{"formula": "an O vacancy with 2 La in place of 2 Hf beside it near the interface of amorphous HfO2 on amorphous In2O3", "case": "1.0 Å into the amorphous HfO2 from interface 1", "xc": "TASK", "remark": "one site in one model; a metastable level in HSE06; the same calculation in HSE06 missed its lab check", "(+2/+1) charge transition level above the VBM of amorphous In2O3 [eV]": 0.87, "(+1/0) charge transition level above the VBM of amorphous In2O3 [eV]": 0.33}